First-principles data

interfacial Co in the Ir(111)/Al₂O₃(0001) coincidence interface (alpha polymorph of Al₂O₃, Al-terminated), interfacial solute density of one atom per 0.77 nm², 3:1 surface cells in coincidence at 30°, Al₂O₃ side strained by -1.1% and -1.1%; r2SCAN (remark: not checked against measurements; an idealized interface, with no sites tried inside the Al2O3; the cell's two interfaces act on each other across the thin layer); E_seg,min (from a bulk Ir substitutional site, negative if bound): -0.42 eV
Ta at the Σ7 symmetric tilt GB with (321) boundary plane and [1̄11] rotation axis in fcc Ir, areal solute density 1/0.83 nm⁻²; PBEsol (remark: the same calculation in r2SCAN missed its lab check); E_seg,min (from a bulk Ir substitutional site, negative if bound): -0.19 eV
Zr at the coincidence interface of Ir(111) with Si-terminated 3C-SiC(111), substituting on the most compressed Ir site, one solute atom per 0.77 nm², matched at 4:3 surface cells, rotated by 30°, SiC strained by 1.9% and 1.9%; r2SCAN (remark: not checked against measurements; an idealized interface, with no sites tried inside the SiC); impurity segregation energy with respect to the substitutional position in bulk Ir (negative = attractive): -0.14 eV
Al-doped Ir(111)/bilayer graphene coincidence interface, most open Ir site substituted, 1 solute/0.83 nm², supercell of 13:16 surface cells, relative rotation 13.9°, strain in graphene -0.5% and -0.5%; r²SCAN+rVV10 (remark: not checked against measurements; an idealized interface, with no sites tried inside the graphene); impurity segregation energy with respect to the substitutional position in bulk Ir (negative = attractive): -0.46 eV
silicon segregated at the Ir(111)∥Ti(0001) coincidence interface, 1.02 nm² of interface per solute atom, supercell with 16:13 surface cells, rotation angle 13.9°, in-plane strains in Ti of 2.7% and 2.7%; RPBE (remark: not checked against measurements; an idealized interface, with no sites tried inside the Ti; the interface's composition is only metastable; a lower structure may exist); E_seg,min (from a bulk Ir substitutional site, negative if bound): -0.22 eV